{"compound": "O-deficient, Be-doped monoclinic Hf0.5Zr0.5O2 (P21/c), 3.12% of cation sites holding Be and 1.56% of O sites empty for charge neutrality", "system": "εxx = εyy = -2% referred to the polar phase's (001) plane, this phase's own lowest-energy orientation, one SQS realization, Zr16Hf15BeO63", "method": "r2SCAN+rVV10", "effective coordination number of Be": 3.0, "mean interatomic distance from Be to its bonded neighbors [Å]": 1.560, "effective coordination number of Hf": 6.6, "mean interatomic distance from Hf to its bonded neighbors [Å]": 2.107, "effective coordination number of Zr": 6.6, "mean interatomic distance from Zr to its bonded neighbors [Å]": 2.119}